Crystal & Symmetry & System & Method & Substitutional energy [eV] \\
\hline
D022 VAl3 & I4/mmm & As substituting for V, 1 in 9 & PBEsol & 2.75 \\